First-principles data

Calculations on the (100) surface of LaNiCuSi₂ (P4/nmm) (t_film = 4.1 Å) with optPBE-vdW yield a work function of 3.06 eV.
Calculations on the (112̄0) surface of Y₄RuCu₂Zn (R3̄m) (t_film = 12.2 Å) with HSE06 hybrid DFT yield a work function of 3.24 eV.
Calculations on the (110) surface of CaMgYZn (F4̄3m) (t_film = 10.4 Å) with HSE06 hybrid DFT yield a work function of 3.45 eV.
Calculations on the (010) surface of V₃W₃Mo₂ (Immm) (t_film = 6.5 Å) with HSE06 hybrid DFT yield a work function of 4.91 eV.
Calculations on the (100) surface of RhCo₂ (P4/nmm) (t_film = 6.5 Å) with DFT (PBEsol) yield a work function of 4.57 eV.
Calculations on the (100) surface of Ti2IrGe2 (P4/mnc) (12.8 Å film) with HSE06 hybrid DFT yield a work function of 3.94 eV.
With r2SCAN meta-GGA, we obtain for the (112̄0) surface of Ti₂CAs (R3̄m) (t_film = 7.9 Å) a work function of 4.30 eV.
Calculations on the (101) surface of CoPd₂Al₃ (P4/mmm) (t_film = 11.1 Å) with r2SCAN meta-GGA yield a work function of 4.35 eV.
With optB88-vdW, we obtain for the (101) surface of Ca₅PdAg₄ (P4/mmm) (t_film = 7.1 Å) a work function of 3.31 eV.
Calculations on the (110) surface of RuIr₂NiAl₄ (P4mm) (t_film = 10.5 Å) with r²SCAN+rVV10 yield a work function of 5.02 eV.
With HSE06 hybrid DFT, we obtain for the (001) surface of Y₂Ge₃ (Immm) (t_film = 12.5 Å) a work function of 2.11 eV.
With DFT (PBEsol), we obtain for the (10-10) surface of SrNi3Ge2 (P63/mmc) (6.9 Å film) a work function of 4.20 eV.
With r²SCAN+D3(BJ)-ATM, we obtain for the (100) surface of La₂Y₂Ge₂O (I4/mmm) (t_film = 6.8 Å) a work function of 3.13 eV.
Calculations on the (010) surface of La₃Ru₂Cu₄ (C2/m) (t_film = 6.3 Å) with HSE06 hybrid DFT yield a work function of 3.30 eV.
Calculations on the (001) surface of FePt₃Ga (C2/c) (t_film = 4.4 Å) with DFT (PBEsol) yield a work function of 5.09 eV.
With DFT-LDA, we obtain for the (11-20) surface of TiPdGe (P63mc) (6.3 Å film) a work function of 4.94 eV.
Calculations on a slab model of the (111) surface of platinum (around 9 angstroms thick, outermost platinum swapped out for nickel) with DFT-LDA yield a work function of 5.24 eV.
Calculations on the (110) surface of Hf5Zn (P4/mmm) (8.9 Å film) with DFT (PBEsol) yield a work function of 4.14 eV.
With r2SCAN meta-GGA, we obtain for the (100) surface of BaRuPF (P4/nmm) (10.2 Å film) a work function of 3.22 eV.
With HSE06+D3(BJ), we obtain for a 2D slab of Ti₂Sn₃SSe₉ (Cm) (1-layer) (remark: doubtful) a work function of 6.07 eV.
Calculations on the (001) surface of Co2Ge (P4/nmm) (17.5 Å film) with HSE06 hybrid DFT (remark: doubtful) yield a work function of 4.55 eV.
With r²SCAN+rVV10, we obtain for the (110) surface of Sc₃Co₂Pd (P4/mmm) (t_film = 4.4 Å) a work function of 3.62 eV.
Calculations on the (100) surface of Pt₅Cu (C2/m) (t_film = 17.4 Å) with HSE06 hybrid DFT yield a work function of 5.84 eV.
With DFT (PBEsol), we obtain for a slab model of the (001) surface of CoNi (t_film ≈ 8 Å, surface ∥ parent {10-11}_hex) a work function of 5.05 eV.
With DFT (PBEsol), we obtain for the (110) surface of PtGaGe (F4̄3m) (t_film = 4.2 Å) (remark: doubtful) a work function of 4.67 eV.
With r²SCAN+SOC, we obtain for the (110) surface of TiTaIr₂ (P4/mmm) (t_film = 8.2 Å) a work function of 4.60 eV.
With r²SCAN+rVV10, we obtain for the (110) surface of SrN (C2/m) (9.0 Å film) a work function of 2.31 eV.
Calculations on the (101̄1) surface of corundum-type vanadium sesquioxide (t_film = 7.9 Å) with r²SCAN+D3(BJ) (remark: doubtful) yield a work function of 4.19 eV. Experiment gives V2O3 (R-3c) a work function of 4.9 eV (photoemission spectroscopy).
With HSE06 hybrid DFT, we obtain for the (110) surface of Hf₂NiAg₃ (P4mm) (t_film = 9.7 Å) (remark: doubtful) a work function of 4.45 eV.
Calculations on the (110) surface of Ag₄CuAl₃ (P2/m) (t_film = 7.4 Å) with HSE06 hybrid DFT yield a work function of 4.51 eV.
Calculations on the (110) surface of Fe₂AlSi (P4/mmm) (t_film = 7.9 Å) with DFT-LDA yield a work function of 4.94 eV.
With vdW-DF-cx, we obtain for the (0001) surface of WNi₃ (P6₃/mmc) (t_film = 8.4 Å) a work function of 4.90 eV.